| crystal | system | method | remark | frozen-host vibration frequency of the hydrogen atom for the softer of its two modes transverse to the path [1/cm] | frequency ν of the stiffer of the two H vibrations perpendicular to the diffusion path, host held fixed [1/cm] |
|---|---|---|---|---|---|
| transition state for H penetration into the Mo(111) surface | 1.9 H atoms/nm², between its most stable site on the surface and that up to 2.15 Å deep | rev-vdW-DF2 | run without spin, though it may be magnetic | 1338 | 1924 |
| H penetration TS at NiSi(010) (Ni/Si-terminated) | axes b < a < c, the most weakly bound atom of an adsorbed layer of 10.4 H atoms/nm² (6 per cell), with the others left on the surface, between its most stable site on the surface and that up to 2.15 Å deep | rev-vdW-DF2 | - | 1367 | 1779 |